Calculations on rhodium (111) surface, bare before adsorption, with 1.3 × 10¹⁴ S atoms/cm² adsorbed (0.75 nm² cell) with r²SCAN+rVV10 (remark: r2SCAN+rVV10's magnetism here may be an artefact) yield a N_broken (back bonds, per cell) of 0.

Calculations on restructured a-SiO₂ terminated by free OH after adsorption of 4.1 HCl molecules per nm² (1.45 nm² cell) with r²SCAN+rVV10 (remark: a rebuilt layer, which a real surface needn't reach; one patch of a glass that a learned potential made) yield a N_broken (back bonds, per cell) of 8.

With r²SCAN+rVV10, we obtain for AlN(101̄0):OH,H (one OH per top Al, one H per top N) with 1.1 OH nm⁻² → Br (0.93 nm² cell) (remark: the starting surface has a lower form) a N_broken (back bonds, per cell) of 0.

Calculations on bare tetragonal SrTiO₃(001), TiO₂-ended, after 5.0 O per nm² were each replaced by 2 Cl (1.21 nm² cell) with r²SCAN+rVV10 (remark: a rebuilt layer, which a real surface needn't reach) yield a N_broken (back bonds, per cell) of 7.

With r²SCAN+rVV10, we obtain for initially bare Si(111), with adatoms and rest atoms (2×2), after adsorbing 2.6 I per nm² (1.53 nm² cell) (remark: a rebuilt layer, which a real surface needn't reach) a N_broken (back bonds, per cell) of 6.

With r²SCAN+rVV10, we obtain for initially clean GaAs(110) with 8.9 adsorbed HBr molecules per nm² (1.35 nm² cell) (remark: a rebuilt layer, which a real surface needn't reach) a N_broken (back bonds, per cell) of 11.

Calculations on 4H-SiC(0001) (top Si atoms each bonded to one H) after replacing 3.1 H/nm² with I (0.98 nm² cell) with r²SCAN+rVV10 (remark: on the hexagonally stacked one of this polytype's two terraces) yield a N_broken (back bonds, per cell) of 0.

Calculations on a rearranged hydroxyl-terminated (OH) hexagonal La₂O₃(0001) slab after HCl adsorption at 3.3 molecules nm⁻² (1.20 nm² cell) with r²SCAN+rVV10 (remark: a rebuilt layer, which a real surface needn't reach) yield a N_broken (back bonds, per cell) of 14.

With r²SCAN+rVV10, we obtain for initially bare Cu₂O(111) with 4.8 O per nm² removed and 2 Cl put in place of each (1.24 nm² cell) (remark: a rebuilt layer, which a real surface needn't reach) a N_broken (back bonds, per cell) of 13.

Calculations on NH₂/H-terminated GaN(101̄0) (NH₂ on every top Ga, H on every top N) with 4.1 HF nm⁻² adsorbed (0.99 nm² cell) with r²SCAN+rVV10 yield a N_broken (back bonds, per cell) of 0.

With r²SCAN+rVV10, we obtain for copper (100) surface, bare before adsorption, with 7.9 × 10¹⁴ F atoms/cm² adsorbed (1.01 nm² cell) a N_broken (back bonds, per cell) of 0.

Calculations on a rearranged form of fluorinated α-Al2O3(1-102), with terminal F and bridging F, after adsorbing 1.6 HF per nm² (1.22 nm² cell) with r²SCAN+rVV10 (remark: a rebuilt layer, which a real surface needn't reach) yield a N_broken (back bonds, per cell) of 19.

With r²SCAN+rVV10, we obtain for hydroxylated monoclinic ZrO₂(001) with 7.5×10¹⁴ bridging OH/cm², after adsorbing 5.6×10¹⁴ HCl/cm² (1.07 nm² cell) (remark: a rebuilt layer, which a real surface needn't reach) a N_broken (back bonds, per cell) of 4.

With r²SCAN+rVV10, we obtain for initially bare Ta(110), after adsorbing 19.6 Cl per nm² (0.92 nm² cell) (remark: a rebuilt layer, which a real surface needn't reach) a N_broken (back bonds, per cell) of 12.

Calculations on the hydroxylated (111) face of MgO with fluorine in place of 9.8 of the original 13.1 bridge-bonded OH groups per square nanometer (0.92 nm² cell) with r²SCAN+rVV10 yield a N_broken (back bonds, per cell) of 0.

With r²SCAN+rVV10, we obtain for the H-terminated Ge(111) surface, one H atop each top Ge atom, after F substitution of 7.2 H nm⁻² (1.25 nm² cell) a N_broken (back bonds, per cell) of 0.

With r²SCAN+rVV10, we obtain for aluminum (100) surface, bare before adsorption, with 9.4 × 10¹⁴ Br atoms/cm² adsorbed (1.27 nm² cell) (remark: a rebuilt layer, which a real surface needn't reach) a N_broken (back bonds, per cell) of 27.

Calculations on initially bare ZrN(100), after replacing 2.4 N per nm² by O (0.84 nm² cell) with r²SCAN+rVV10 yield a N_broken (back bonds, per cell) of 0.

With r²SCAN+rVV10, we obtain for initially bare α-MoO3(010), after replacing 3.1 O per nm² by S (1.29 nm² cell) (remark: the slab may be too thin) a N_broken (back bonds, per cell) of 0.

With r²SCAN+rVV10, we obtain for niobium (110) surface, bare before adsorption, with 9.8 × 10¹⁴ I atoms/cm² adsorbed (0.92 nm² cell) (remark: a rebuilt layer, which a real surface needn't reach) a N_broken (back bonds, per cell) of 5.